Calculated properties

crystal; symmetry; system; method; density of states N(E) averaged over approximately E_F ± 0.4 eV [states/eV per atom]
Nb2RuPd5; Pbam; neutral Pd-on-Ru antisite, 32-atom cell; r²SCAN-L; 0.867